We ran r2SCAN+rVV10 on the 119Sn Mössbauer spectrum of LaSn2Bi2 (Cmcm) and found that its mean IS (vs. CaSnO3 or SnO2) is 2.81 mm/s. We ran r2SCAN+rVV10 on recoil-free γ-ray resonance absorption by tin-119 in Sn2O3 (tin sesquioxide) (#12) and found that its mean IS (vs. CaSnO3 or SnO2) is 1.50 mm/s. We ran r²SCAN on recoil-free γ-ray resonance absorption by tin-119 in CaPd2Sn2 (#129) and found that its mean IS (vs. CaSnO3 or SnO2) is 1.80 mm/s. We ran r2SCAN+rVV10 on the 119Sn Mössbauer spectrum of Sn3AsTe2 (I4/mmm) and found that its mean IS (vs. CaSnO3 or SnO2) is 3.11 mm/s. We ran r²SCAN on recoil-free γ-ray resonance absorption by tin-119 in La2Pd4AuSn3 (#115) and found that its mean IS (vs. CaSnO3 or SnO2) is 1.76 mm/s. We ran r²SCAN on the 119Sn Mössbauer spectrum of Y2Ni4Sn3 (Cmce) and found that its mean IS (vs. CaSnO3 or SnO2) is 1.61 mm/s. We ran r²SCAN on the 119Sn Mössbauer spectrum of IrSn4 (P3121) and found that its mean IS (vs. CaSnO3 or SnO2) is 2.21 mm/s. When recoil-free γ-ray resonance absorption by tin-119 in HfZr3Sn2C2 (#156) is calculated with r²SCAN, the mean IS (vs. CaSnO3 or SnO2) is 2.05 mm/s. When recoil-free γ-ray resonance absorption by tin-119 in Hf2AlSn3 (#38) is calculated with r²SCAN, the mean IS (vs. CaSnO3 or SnO2) is 1.91 mm/s. We ran r²SCAN on recoil-free γ-ray resonance absorption by tin-119 in LiPrSn (#186) and found that its mean IS (vs. CaSnO3 or SnO2) is 1.81 mm/s. We ran r²SCAN on recoil-free γ-ray resonance absorption by tin-119 in IrPtSn2 (#51) and found that its mean IS (vs. CaSnO3 or SnO2) is 1.66 mm/s. When the 119Sn Mössbauer spectrum of Hf3Au4Sn4 (I-42m) is calculated with r²SCAN, the mean IS (vs. CaSnO3 or SnO2) is 1.66 mm/s. When recoil-free γ-ray resonance absorption by tin-119 in Ba2AgSn7 (#115) is calculated with r²SCAN, the mean IS (vs. CaSnO3 or SnO2) is 2.29 mm/s. When recoil-free γ-ray resonance absorption by tin-119 in PdSn3 (#63) is calculated with r²SCAN, the mean IS (vs. CaSnO3 or SnO2) is 2.66 mm/s. When recoil-free γ-ray resonance absorption by tin-119 in Au5GaSn4 (#1) is calculated with r²SCAN, the mean IS (vs. CaSnO3 or SnO2) is 2.48 mm/s. When the 119Sn Mössbauer spectrum of Li4Ni3Co3Sn2O16 (Cm) is calculated with r²SCAN, the mean IS (vs. CaSnO3 or SnO2) is 0.29 mm/s. When recoil-free γ-ray resonance absorption by tin-119 in Ba2Au4GaSn3 (#115) is calculated with r²SCAN, the mean IS (vs. CaSnO3 or SnO2) is 2.00 mm/s. When the 119Sn Mössbauer spectrum of BaSrSn6 (P-6m2) is calculated with r²SCAN, the mean IS (vs. CaSnO3 or SnO2) is 2.49 mm/s. When recoil-free γ-ray resonance absorption by tin-119 in La2Ni4AgSn3 (#115) is calculated with r²SCAN, the mean IS (vs. CaSnO3 or SnO2) is 1.70 mm/s. We ran r²SCAN on recoil-free γ-ray resonance absorption by tin-119 in La9Sn3N2 (#164) and found that its mean IS (vs. CaSnO3 or SnO2) is 1.77 mm/s. We ran r2SCAN+rVV10 on recoil-free γ-ray resonance absorption by tin-119 in Sn3WO6 (#15) and found that its mean IS (vs. CaSnO3 or SnO2) is 3.14 mm/s. When recoil-free γ-ray resonance absorption by tin-119 in ThSn2 (#63) is calculated with r²SCAN, the mean IS (vs. CaSnO3 or SnO2) is 2.09 mm/s. When recoil-free γ-ray resonance absorption by tin-119 in BaRh2Sn3 (#63) is calculated with r²SCAN, the mean IS (vs. CaSnO3 or SnO2) is 1.71 mm/s. When recoil-free γ-ray resonance absorption by tin-119 in NaLiSn2I6 (#146) is calculated with r2SCAN+rVV10, the mean IS (vs. CaSnO3 or SnO2) is 4.00 mm/s.